First-principles data

crystal  symmetry  case  functional  remark  result  measured
L12 PtPd3  -  -2% biaxial strain in the (001) plane  PET-OMat-S (machine-learned potential)  -  min. optical phonon freq. at Γ (imag. as negative) 121.7 cm-1  -
VFe3  Pm-3m  -0.5% uniaxial strain along [111]  DFT-r2SCAN  doubtful  min. optical phonon freq. at Γ (imag. as negative) 169.0 cm-1  -
Heusler MnCo2Si  -  +4.5% biaxial strain in the (110) plane  DFT-r2SCAN  -  min. optical phonon freq. at Γ (imag. as negative) 227.2 cm-1  -
TaFePtPd  I-4m2  +1% biaxial strain in the (001) plane  DFT-r2SCAN  -  min. optical phonon freq. at Γ (imag. as negative) 116.8 cm-1  -
FeCo2AlC  P4/mmm  +2% biaxial strain in the (100) plane  MACE-MPA-0 (machine-learned potential)  -  min. optical phonon freq. at Γ (imag. as negative) 109.1 cm-1  -
MoPt  Pmma  +0.5% uniaxial strain along [001]  DFT-PBEsol  -  min. optical phonon freq. at Γ (imag. as negative) 96.28 cm-1  -
NaCl2  C2/m  -  HISS  doubtful: it relaxed to a cell whose proportions differ from the given one's by over 8%  min. optical phonon freq. at Γ (imag. as negative) 31.04 cm-1  -
zirconium germanate  Cmmm  -0.75% biaxial strain in the (001) plane  DFT-PBEsol  -  min. optical phonon freq. at Γ (imag. as negative) 112.4 cm-1  -
SrPd2In  R-3m  -  DFT-HSE06  -  min. optical phonon freq. at Γ (imag. as negative) 75.44 cm-1  -
SrAg2Te2  P-3m1  -  DFT-r2SCAN  -  min. optical phonon freq. at Γ (imag. as negative) 32.68 cm-1; average electronic part of the relative permittivity 7.729; polarization-averaged long-wavelength refractive index 2.780  -
MgAg2GeSe4  I-4  +1.6% uniaxial strain along [100], other dimensions held  PET-MAD-S 1.6 (machine-learned potential)  -  min. optical phonon freq. at Γ (imag. as negative) 25.23 cm-1  -
K5CuO2Te  P4/mmm  -  PET-MAD-S 1.6 (machine-learned potential)  -  min. optical phonon freq. at Γ (imag. as negative) 67.38 cm-1; orientation-averaged phonon thermal conductivity at room temperature 1.440 W m-1 K-1; lattice thermal conductivity κ⊥ (normal to c) at room temperature 1.475 W m-1 K-1; lattice thermal conductivity in the c direction at room temperature 1.372 W m-1 K-1; mean phonon thermal conductivity κph at room temperature, excluding phonon-isotope scattering 1.449 W m-1 K-1  -
CdCuTeF  P4/nmm  -  DFT-PBEsol  -  min. optical phonon freq. at Γ (imag. as negative) 40.45 cm-1  -
strontium metasilicate  P2_12_12_1  -  DFT-r2SCAN  -  min. optical phonon freq. at Γ (imag. as negative) 54.30 cm-1; average electronic part of the relative permittivity 2.746; polarization-averaged long-wavelength refractive index 1.657  SrSiO3 (monoclinic): refractive index 1.599 (at 589 nm, smaller of two listed indices)
Y2Au2In  Cmmm  -  PET-MAD-S 1.6 (machine-learned potential)  -  min. optical phonon freq. at Γ (imag. as negative) 66.35 cm-1  -
SrLaAg2Bi2  P-3m1  -  DFT-PBEsol  -  min. optical phonon freq. at Γ (imag. as negative) 37.47 cm-1  -
Ru5Ge  P-3m1  on the lattice of Fe5Ge  DFT-PBEsol  -  min. optical phonon freq. at Γ (imag. as negative) -123.3 cm-1  -
CaLaLiS3  C2/m  -  DFT-PBEsol  -  min. optical phonon freq. at Γ (imag. as negative) 55.65 cm-1; average electronic part of the relative permittivity 6.070; polarization-averaged long-wavelength refractive index 2.464  -
CaCrMnP2  I-4m2  -  DFT-r2SCAN  doubtful: it relaxed to a cell whose proportions differ from the given one's by over 8%  min. optical phonon freq. at Γ (imag. as negative) 142.9 cm-1  -
Co2NiGe2  R3m  -1.6% uniaxial strain along [11-20]  DFT-r2SCAN  -  min. optical phonon freq. at Γ (imag. as negative) 124.0 cm-1  -
Eu2GaAl  R3m  -  rVV10  -  min. optical phonon freq. at Γ (imag. as negative) 83.96 cm-1  -
Sr2Ca2Sb2S  I4/mmm  on the lattice of Sr2Ca2Bi2S  DFT (LDA)  -  min. optical phonon freq. at Γ (imag. as negative) 46.25 cm-1  -
monoclinic aluminum niobate  C2/m  -  DFT-r2SCAN  -  min. optical phonon freq. at Γ (imag. as negative) 124.9 cm-1; average electronic part of the relative permittivity 3.899; polarization-averaged long-wavelength refractive index 1.975  -
Fr4Na4Te3Se  I4mm  -  DFT-r2SCAN  -  min. optical phonon freq. at Γ (imag. as negative) 28.73 cm-1  -